{"compound": "Ru2Ca3Sr5N8", "space_group": "#1", "method": "MS0", "remark": "doubtful: it includes the strain energy of another functional's geometry", "enthalpy of mixing ΔH_mix from the P-1 end members Ca4RuN4 and Sr4RuN4 [meV atom⁻¹]": 4.616}